Computed values

Within DFT-HSE06, NaCl-type CdS is found to have a computed energy gap of 1.2 eV. In the lab, CdS (phase not stated) shows a band gap of 2.4 eV (direct, bulk).